r²SCAN predicts that Ga<sub>7</sub>PAs<sub>6</sub> (space group R3) has an energy of formation of -0.47 eV/atom.
r²SCAN predicts that SrCaTi2O6 (space group P4/mmm) (remark: doubtful: it includes the strain energy of another functional's geometry) has an energy of formation of -3.44 eV/atom.
r²SCAN+rVV10 gives WS<sub>3</sub> (space group Cmcm) (remark: doubtful: it includes the strain energy of another functional's geometry) an energy of formation of -0.21 eV/atom.
LDA predicts that HfNb2CN2 (space group I4mm) (remark: doubtful: it includes the strain energy of another functional's geometry) has an energy of formation of -1.41 eV/atom.
SevenNet-l3i5 (machine-learned potential) gives Sc2Ge2Te5 (space group P-3m1) (remark: doubtful: it includes the strain energy of another functional's geometry) an energy of formation of -0.67 eV/atom.
PET-MAD-S 1.6 (machine-learned potential) gives NbP (space group P6<sub>3</sub>/mmc) an energy of formation of -1.05 eV/atom.
r²SCAN gives Hf<sub>2</sub>SnO<sub>6</sub> (space group Immm) (remark: doubtful: it includes the strain energy of another functional's geometry) an energy of formation of -3.00 eV/atom.
LDA gives CrMoN2 (space group P3m1) (remark: doubtful: it includes the strain energy of another functional's geometry) an energy of formation of -0.87 eV/atom.
PBEsol predicts that WRuGeSi<sub>3</sub> (space group P4mm) has an energy of formation of -0.28 eV/atom.
PBEsol gives TlGaBi<sub>2</sub> (space group P4/mmm) an energy of formation of 0.06 eV/atom.
PBE gives CSi<sub>3</sub>O<sub>8</sub> (space group R3m) (remark: doubtful: it includes the strain energy of another functional's geometry) an energy of formation of -2.19 eV/atom.
MS2 gives NbSi4CGe4 (space group R3m) (remark: doubtful: it includes the strain energy of another functional's geometry) an energy of formation of 0.42 eV/atom.
SevenNet-0 (machine-learned potential) gives ordered Sn<sub>0.75</sub>Ge<sub>0.25</sub>O (space group Cm) (remark: doubtful: it includes the strain energy of another functional's geometry) an energy of formation of -1.16 eV/atom.
r²SCAN predicts that CuAlNF (space group P3m1) has an energy of formation of -1.51 eV/atom.
PBE+D3(BJ) gives CaGa<sub>2</sub>As<sub>2</sub> (space group P2<sub>1</sub>/c) (remark: doubtful: it includes the strain energy of another functional's geometry) an energy of formation of -0.57 eV/atom.
PBE predicts that Ti<sub>3</sub>Ta<sub>2</sub>Nb<sub>2</sub>N<sub>7</sub> (space group R3m) has an energy of formation of -1.28 eV/atom.
PBE gives ordered InP<sub>0.5</sub>As<sub>0.5</sub> (space group R3m) an energy of formation of -0.23 eV/atom.
PBEsol predicts that Ga5AlPSb5 (space group Cm) (remark: doubtful: it includes the strain energy of another functional's geometry) has an energy of formation of -0.12 eV/atom.
PBE gives TiWSi<sub>4</sub> (space group Amm2) an energy of formation of -0.22 eV/atom.
SevenNet-0 (machine-learned potential) predicts that Al2NP (space group R3m) has an energy of formation of -0.73 eV/atom.
SevenNet-l3i5 (machine-learned potential) predicts that CoPt<sub>2</sub>Ni (space group Cm) has an energy of formation of -0.06 eV/atom.
rSCAN gives Cd5SSe4 (space group R3m) an energy of formation of -0.75 eV/atom.
PBEsol predicts that ScLuO3 (space group R32) (remark: doubtful: it includes the strain energy of another functional's geometry) has an energy of formation of -3.56 eV/atom.
PBE gives NbO<sub>2</sub> (space group I4<sub>1</sub>/amd) an energy of formation of -2.57 eV/atom. Experimentally, Nb2O4 (I41/a) has a formation enthalpy of -387.8 kcal/mol (298 K).